Simulation summary

NiV2S4 [C2/m] by r²SCAN → mean atomic volume 14.7 Å3/atom
Zr3Nb3Au2 [R32] by r²SCAN → mean atomic volume 19.2 Å3/atom
CsLi5Bi2 [P3m1] by HSE → mean atomic volume 28.5 Å3/atom
NbCu2Zn3 [P4/mmm] by MACE-MPA-0 (machine-learned potential) (remark: doubtful: it relaxed to a cell whose proportions differ from the given one's by over 8%) → mean atomic volume 14.0 Å3/atom